Computed values

At the PET-MAD-S 1.6 (machine-learned potential) level, the tantalum tungsten silicide TaW3Si8 (C2/m, monoclinic) shows a bulk modulus K of 188 GPa.